First-principles data

wurtzite AlN [P6₃mc], vacancy-Si pair (V_N–Si_Al), total magnetic moment 0 μB for q = -2 and 1 μB for q = -3 / HISS (remark: one charge is never the lowest (negative U); one vibration describes it poorly; such values missed their lab check) / HR factor, q = -2, starting at the q = -3 geometry: 23 / effective vibrational energy ħΩ of the charge -2 state along the -2/-3 configuration coordinate: 44 meV / HR factor, q = -3, starting at the q = -2 geometry: 33 / effective vibrational energy ħΩ of the charge -3 state along the -2/-3 configuration coordinate: 36 meV / emission bandwidth at 0 K for hole capture by a center of charge -3: 0.40 eV